Calculated properties

Ni5InSn2 (R3m, #160), pressurized to 2 GPa
functional: r2SCAN
mean density of states in a window of roughly ±0.2 eV centred on E_F: 0.586 states/eV per atom